First-principles data

With PBEsol, we obtain for CoRhMnHf in F-43m, cubic (remark: without LO-TO splitting) a highest optical phonon frequency at Γ of 212 cm-1.
With PET-MAD-S 1.6 (machine-learned potential), we obtain for AuCaBa6 in I4/mmm, tetragonal (remark: without LO-TO splitting) a highest optical phonon frequency at Γ of 144 cm-1.